elementary step CH2N* + * → HCN* + H* on Al3Ta(110) with Al termination
functional: rev-vdW-DF2
remark: not checked against measurements
ΔE_rxn (species adsorbed separately): 0.99 eV

gas-phase reaction Mo(EtCp)(CO)2(NO) → Mo(EtCp)(CO)2 + NO
functional: PBE0-D3(BJ)
remark: not checked against measurements; a ground state's spin is unsure
bond dissociation enthalpy, ΔH_298: 337.4 kJ mol⁻¹
reaction entropy ΔSr (298 K, 1 bar): 174 J/(mol K)

monoclinic As2Se3, W interstitial (W_i), in the growth that favours it most, with chemical potentials relative to the elements of -1.38 eV for W
functional: r2SCAN+rVV10 with HSE06 band edges
remark: a lower state may be missing; not checked against measurements
midgap formation energy: 3.15 eV

gas-phase reaction CH3CH2SH + SiF(OSiH3)3 → HF + Si(OSiH3)3(SCH2CH3), second reactant: a molecular model of a fluoride; surface modeled: silica
functional: transition-state theory with Eckart tunneling on ωB97M-V//ωB97X-D3(BJ)
remark: not checked against measurements
log10 of the high-pressure-limit rate constant (cm³ molecule⁻¹ s⁻¹) at 100 °C: -38.8
log10 of the high-pressure-limit rate constant (cm³ molecule⁻¹ s⁻¹) at 200 °C: -34.1
log10 of the high-pressure-limit rate constant (cm³ molecule⁻¹ s⁻¹) at 300 °C: -31.0
log10 of the high-pressure-limit rate constant (cm³ molecule⁻¹ s⁻¹) at 400 °C: -28.7

vacancy-compensated Sr-doped ZrO2 (monoclinic, P21/c) with 3.12% Sr on cation sites and 1.56% vacancies on O sites, clamped to the polar phase's (001) plane at -1% biaxial strain, in its own lowest orientation, one quasi-random Zr31SrO63 cell
functional: r2SCAN+rVV10
remark: not checked against measurements
smallest of the three pseudocubic lattice parameters: 5.015 Å
pseudocubic lattice parameter bpc, with apc ≤ bpc ≤ cpc: 5.229 Å
largest pseudocubic lattice parameter: 5.330 Å

O_i defect in amorphous In-Ga oxide, cation ratio In:Ga = 1:2, at a site where it rests at charge 0 as a peroxide ion, with O bonded to Ga at 1.97 Å, Ga at 1.99 Å, and O bonded to Ga at 2.13 Å, In at 2.23 Å
functional: HSE06 (relaxed in HSE06)
remark: a learned potential made the glass; not checked against measurements, and a related check on crystals missed; the RPA puts such levels lower in energy; one site in one model
E_CBM - E(0/-2): 1.02 eV

amorphous WO3 with 4.1 OH per nm² (a model of tungsten's native oxide), reaction aniline → NHPh* + H* (by N-H scission), 1.46 nm² cell
functional: optB88-vdW//r2SCAN+rVV10
remark: not checked against measurements; one patch of a glass that a learned potential made
reaction energy from the separated reactants to the adsorbed products: -0.58 eV

bare (0001) face of beta-Si3N4, Al atom (bonded to 3 Cl, and to N of the surface) of intact adsorbed AlCl3, coverage 0.67 per nm²
functional: HSE06 ΔSCF on r2SCAN+rVV10 geometries
remark: not checked against measurements; the surface is metastable, as it has a lower form; at best metastable, as a reacted form is lower
Al 2p3/2 core-level shift with respect to Al bound to 3 Cl atoms in gaseous AlCl3: -1.35 eV

amorphous SiO2 surface with OH at an areal density of 4.1 nm⁻², C atom (in C12H33HfN4; bonded to 3 H and N; C-N 1.48 Å) of reacted Hf(NEtMe)4 (turned into C12H33HfN4 (with H from the slab, on O)), coverage 0.69 per nm²
functional: r2SCAN ΔSCF on r2SCAN+rVV10 geometries
remark: not checked against measurements; one small patch, and a learned potential made the glass; the surface is metastable, as it has a lower form; other products may be lower
C 1s BE shift with respect to C attached to 3 H and one N in gas-phase tetrakis(ethylmethylamino)hafnium: -0.08 eV
initial-state C 1s binding energy shift with respect to C bound to 3 H and N in gaseous TEMAH: 0.54 eV
C 1s BE shift due to core-hole screening, relative to C coordinated by 3 H and N in gas-phase TEMAH: -0.62 eV

pristine monoclinic HfO2(-111), O atom (bonded to C, and to Hf of the surface) of intact adsorbed acetic acid, coverage 0.76 per nm²
functional: r2SCAN ΔSCF on r2SCAN+rVV10 geometries
remark: not checked against measurements; at best metastable, as a reacted form is lower
O 1s XPS chemical shift referenced to the O atom bonded to C in the free AcOH molecule: -1.92 eV
initial-state contribution to the O 1s core-level shift relative to O bonded to C in gas-phase AcOH: 0.06 eV
final-state component ΔE_final of the O 1s shift from O bonded to C in AcOH gas: -1.98 eV

gas-phase reaction Mo(CH2CHCHCH2)3 → Mo(CH2CHCHCH2)2 + CH2CHCHCH2
functional: optB88-vdW//PBE0-D3(BJ)
remark: not checked against measurements; a ground state's spin is unsure
molar enthalpy of reaction at 298 K: 173.4 kJ mol⁻¹

aqueous cleavage of the Si-O bond of SiF2-O in the ring SiF2O(SiH2O)3 (a cluster model of SiO2) by HF2⁻, 3 further explicit waters, etchant at 1 mol/L, associative path
functional: ωB97M-V/C-PCM//B3LYP-D4
remark: this method missed its lab check
relative Gibbs energy of TS4 (Si-O bond breaking, 25 °C, separated reactants set to zero): 5.3 kJ mol⁻¹
Gibbs energy ΔG of the post-reactive complex relative to the reactants at infinite separation (25 °C): -12.0 kJ mol⁻¹

low-density a-InGaZnO4 (ρ = 4.75 g/cm³), Ga atom (bonded to 4 O; 3.27 Å from the defect) at an O vacancy (charge 0; the missing O was bonded to 1 In and 2 Ga; nearest metals In at 1.6 Å, Ga at 1.6 Å, Ga at 2.5 Å, Ga at 3.3 Å and Ga at 3.6 Å)
functional: LAK on r2SCAN geometries
remark: such values missed their lab check; a learned potential made the glass; includes a lasting rearrangement of the glass
⁷¹Ga quadrupole coupling constant (C_Q): 9.8 MHz

second transition state (TS2) in the mechanism by which H3PO4 cleaves the Si–O bond of SiF3-OSi(OH)F2 (a cluster representing SiO2) in water, 3 further explicit waters, etchant at 1 mol/L, associative path; at this point: Si-O forms
functional: ωB97M-V/SMD//B3LYP-D4
Wiberg bond index (WBI) for the Si-O bond to the departing group: 0.63
net atomic charge of the silicon centre from intrinsic atomic orbitals: 2.02 e
IAO charge on the leaving O: -1.02 e
Wiberg bond index of the forming Si–O bond: 0.06

bare Co(0001), reaction C6H17N2Si* + H2 → SiMe2(NMe2)2 + H* at a full inhibitor layer of bis(dimethylamino)dimethylsilane (bound by SiMe2(NMe2)2 → SiC6H17N2* + ½ H2; 0.7 per nm²), 1.47 nm² cell
functional: rev-vdW-DF2//r2SCAN+rVV10
remark: r2SCAN+rVV10 missed its lab check on layers' densities and losses
reaction energy from the separated reactants to the adsorbed products: -0.84 eV
ΔE_rxn (separated reactants → separated products): 0.36 eV
E_des of the gaseous product: 1.20 eV

polar Pca2₁ phase of HfO2 with 12.5 cat.% Nd and compensating vacancies on 3.12% of O sites, stress-free, one quasi-random Hf28Nd4O62 cell, single domain, axis 1 the long one and 3 along the polarization as counted from fluorite
functional: DFT-r2SCAN
remark: not checked against measurements; the polar phase is strongly distorted
C44: 75 GPa
C55: 61 GPa
C66: 84 GPa

In-Ga-Zn oxide (amorphous, 3:1:1 metal atomic ratio), In atom (bonded to 6 O; 3.57 Å from the defect) at interstitial H (charge -1; as H on metal; nearest metals Ga at 1.6 Å, Ga at 2.1 Å, Ga at 3.1 Å, In at 3.2 Å and In at 3.2 Å)
functional: HSE06 on r2SCAN geometries
remark: such values missed their lab check, which had only other elements; a learned potential made the glass; usually not the lowest form at this charge
¹¹⁵In NMR quadrupolar coupling parameter C_Q: -242 MHz

the gas-phase dissociative electron attachment e⁻ + MoBr2(CO)2 → MoBr(CO)2 + Br⁻
functional: CCSD(T)//ωB97X-D3(BJ)
remark: not checked against measurements; a ground state's spin is unsure
0 K thermochemical limit for the reaction: 0.15 eV

In-Ga-Zn oxide (amorphous, 1:1:2 metal atomic ratio), Ga atom (bonded to 5 O at 1.85 to 2.01 Å), defect-free, quenched sample 1
functional: r2SCAN with semicore states
remark: such values missed their lab check; a learned potential made the glass
⁷¹Ga quadrupole coupling constant (C_Q): -13.4 MHz

borosilicate glass with four B to 15 Si (modelled as Si30B8O72), reaction B-O + NH3 → B-NH2 + H-O of one molecule with one B-O bond, at one 1.36 Å bond picked as typical, with the attacked B bonded to 3 O, and the leaving O to 1 B and 1 Si at an angle of 145° to the bond, in the product
functional: r2SCAN+rVV10
remark: the glass is a bond-switching model
distance of the departing oxygen atom from the attacked boron atom: 2.92 Å
B···N separation of the attacked centre and the guest molecule's N: 1.42 Å
distance between the N of the molecule and the transferred H: 1.70 Å
distance of the transferred hydrogen atom from the leaving oxygen atom: 0.99 Å

bare Cu(111) versus methylated amorphous SiO2 (a model of SiOCH), with 2.8 Si-CH3 and 1.4 OH per nm², initial uptake of bis(ethylcyclopentadienyl)ruthenium after the inhibitor acetylacetone (enol) (100 Pa; a full layer wherever it stays), precursor at 10 Pa
functional: transition-state theory on r2SCAN+rVV10 (no better than guessing on published processes)
remark: this method missed its lab check on sticking probabilities; first steps on ideal surfaces, not a film's selectivity; one patch of a glass that a learned potential made; the slab may have a lower form; this approach missed its lab check on selectivity; uptake on Cu(111) may be too high; uptake on SiOCH may be too high
log10 of the uptake selectivity for Cu(111) over SiOCH (ratio of rates) at 250 °C: 5.7
log10 of the uptake selectivity for Cu(111) over SiOCH (ratio of rates) at 350 °C: 4.1

SOCl2 adsorbed on bare W(110), coverage 0.88 per nm², reacted: split into S (on W), O (on W) and 2 × Cl (on W), 1 S-O and 2 S-Cl bonds opened
functional: rev-vdW-DF2
remark: the same calculation in r2SCAN+rVV10 missed its lab check
adsorption energy of the reacted state relative to the gas-phase molecule (negative if exothermic): -11.06 eV

Rh adatom on a free-standing 1T-SnS2 monolayer containing a single top-layer S vacancy, where it lands from below
functional: r2SCAN+rVV10
remark: the spin state depends on the k-mesh
net spin moment: 1 Bohr magnetons

reaction Mo((CH3)3CN)(N(CH3)2)* → Mo((CH3)3CN)* + N(CH3)2* on Mo(321)
functional: harmonic transition-state theory on r2SCAN+rVV10//rev-vdW-DF2
remark: the same calculation in rev-vdW-DF2 missed its lab check on barriers
log10(k_rev/s⁻¹) at 300 °C, per site at unit coverages: 2.2

substitutional N at the O site in a-InGaZnO with In:Ga:Zn = 10:1:1, at an O site originally bonded to In at 2.11 Å, In at 2.18 Å, In at 2.20 Å, In at 2.44 Å
functional: DFT-HSE06
remark: a learned potential made the glass; not checked against measurements, and a related check on crystals missed; a single hole may be bound too weakly; one site in one model
E_CBM - E(+1/0): -0.17 eV
E_CBM - E(0/-1): 0.40 eV
E(+1/0) - E_VBM: 2.10 eV
E(0/-1) - E_VBM: 1.53 eV

formation of [InCl2]⁻ together with rearranged [NC4H8]⁺ by electron impact on InCl2(NC4H8)(g), ligand: pyrrolidino
functional: PBE0-D3(BJ)//ωB97X-D3(BJ)
remark: not checked against measurements
0 K thermochemical limit for the reaction: 4.23 eV

Si, C interstitial (C_i), in its lowest form at each charge
functional: DFT-r2SCAN
P_min (q = +1, EF at VBM), lowest principal value of the elastic dipole tensor Pij (P > 0 for expansion): -3.6 eV
intermediate principal value of the elastic dipole tensor (positive = expansive) for charge state +1, Fermi level at the VBM: 6.2 eV
largest principal value of the elastic dipole tensor in charge state +1 with the Fermi level at the VBM (positive for lattice expansion): 14.8 eV

near-interfacial V_O in an amorphous Al2O3/InGaZn4O7 bilayer, both layers amorphous, 0.1 Å into the amorphous Al2O3 from interface 1, at a site bonded to 2 Al + 2 Zn
functional: DFT-r2SCAN
remark: one site in one model; a nearby site is lower; a lower state of another sort isn't counted; not converged with the cell's size; a lower structure may be missing; the same calculation in HSE06 missed its lab check
Hubbard U of the defect level, U_eff, with q = +1 as the middle charge state: -0.93 eV

the reaction CH2NCH* → CH2NC* + H* on N-terminated ε-TaN(10-11)
functional: optB88-vdW//rev-vdW-DF2
remark: not checked against measurements
ΔE_rxn (species adsorbed separately): 0.18 eV

the gas-phase protolysis WOF4 + HCl → WOClF3 + HF
functional: CCSD(T)//ωB97X-D3(BJ)
remark: the same calculation in ωB97M-V missed its lab check on activation energies; its basis overbinds saddles with such heavy atoms, so the barrier is probably too low
enthalpy of the singlet transition state relative to the separated reactants at 298 K: 45.3 kJ mol⁻¹

cubic Ir in No. 225, substitutional Al dopant (Al_Ir)
functional: r2SCAN + defect scattering theory
remark: spin-orbit coupling would change it
dρ_0/dc (c → 0): 3.83 μΩ cm per at.%

the aqueous reaction H2O + Ta(O)(OH)2(OTa(O)(OH)2) → Ta(O)(OH)3 + Ta(O)(OH)3, undissociated molecules at 1 mol/L in pure water, no explicit solvent
functional: PBE0-D3(BJ)/SMD//B3LYP-D4
remark: checked against only a few measurements
reaction free energy at 25 °C: 6.6 kJ mol⁻¹